First-principles data

orthorhombic VRuCoPd (space group Pmmm) / AM05 / formation energy: -0.11 eV atom⁻¹
monoclinic Ag3HfF7 (space group Cm), uniaxially strained by -1.2% along [100] / DFT-PBEsol / V/N: 14.5 Å^3/atom